{"formula": "delafossite silver aluminium oxide", "sg": "R-3m", "case": "uniaxial strain ε = -2.4% along [0001]", "xc": "DFT (PBE)", "computed E_g (direct) [eV]": 2.884}
{"formula": "InGaAlN3", "sg": "Cm", "case": "+3% biaxial strain in the (001) plane, other dimensions held", "xc": "RPBE", "computed E_g (direct) [eV]": 1.147}
{"formula": "LiI", "sg": "Fm-3m", "case": "at 1 GPa", "xc": "B3LYP", "computed E_g (direct) [eV]": 5.957, "observed": "LiI (rock salt, Fm-3m) at ambient pressure: band gap = 6.1 eV (mostly low-temperature values)"}
{"formula": "Mo₂S₂SeTe", "sg": "Pm", "xc": "PBE+D3(BJ)", "computed E_g (direct) [eV]": 0.687}
{"formula": "wurtzite AlP", "sg": "P63mc", "case": "+2% uniaxial strain along [1-100]", "xc": "PBE0", "computed E_g (direct) [eV]": 3.735, "observed": "unstrained AlP (zincblende, F-43m): smallest direct gap = 3.62 eV (298 K)"}
{"formula": "NaSnP", "sg": "P63mc", "xc": "DFT-LDA", "computed E_g (direct) [eV]": 1.263}
{"formula": "10H-SiC", "sg": "P3m1", "xc": "DFT (PBEsol)", "computed E_g (direct) [eV]": 3.076, "observed": "SiC (cubic, F-43m): smallest direct gap = 6.0 eV (300 K)"}
{"formula": "Cs₂Zn₃N₂Se", "sg": "P6/mmm", "xc": "HSE06@PBE", "computed E_g (direct) [eV]": 0.988}
{"formula": "MgPb2Se2Te", "sg": "Imm2", "xc": "GLLB-SC", "computed E_g (direct) [eV]": 1.580}
{"formula": "MgHg3S4", "sg": "Pm", "xc": "DFT (PBEsol)", "computed E_g (direct) [eV]": 0.223}
{"formula": "Ga₆N₅P", "sg": "Cm", "xc": "HSE06 hybrid DFT", "computed E_g (direct) [eV]": 0.552}
{"formula": "GeSiC₂", "sg": "P3m1", "case": "+2% biaxial strain parallel to (0001), zero out-of-plane strain", "xc": "GW (G0W0@PBEsol)", "computed E_g (direct) [eV]": 3.885}